Within HISS, a Si dangling bond (backed by three Si) with added F near the interface of SiO2 on Si(001) (model 3) (0.9 Å into the Si from interface 2) (remark: one site in one model; shallow levels aren't counted; a lower structure may be missing) is found to have a thermodynamically stable charge state across the entire band gap of Si of 0.00 e.